First-principles data

| compound | system | functional | remark | result |
|---|---|---|---|---|
| (101)-oriented α-cristobalite SiO2 with 4.9 single surface silanol groups per square nanometer | etch step (*O)3Hf(OH) + HCl(g) → (*O)3HfCl + H2O(g) (HCl replacing OH; Hf in place of the reacting Si atom), lateral cell size: 1.63 nm² | rev-vdW-DF2//r2SCAN+rVV10 | not checked against measurements; a lower adsorbed state, with the proton already passed, may exist | adsorption energy before reaction (negative if bound) -0.49 eV |
| H-covered Si(001)-2×1, strained by +1.5% in its plane | reaction BH3(g) + H* → BH2* + H2(g) (exchange with a surface group; the two bonds swap partners) at a surface Si atom, 2.44 nm² cell | rev-vdW-DF2//r2SCAN+rVV10 | not checked against measurements | adsorption energy before reaction (negative if bound) -0.83 eV; reaction energy (from the separated reactants to the separated products) -0.15 eV; reaction energy (from the separated reactants to the adsorbed products, before desorption) -0.14 eV; desorption energy of the gaseous product -0.01 eV |